DFT results

monolayer HfS2 on a polar monolayer of CuInP2Se6, √3×√3 on 1×1 cells, rotated by 30°, the polar layer strained to fit, the polar layer's dipole away from HfS2, which lies on its side without the Cu by rev-vdW-DF2 (remark: not checked against measurements; sensitive to the choice of valence shells) → interlayer binding energy 19.19 meV/Å², interlayer spacing between the facing atomic planes 3.070 Å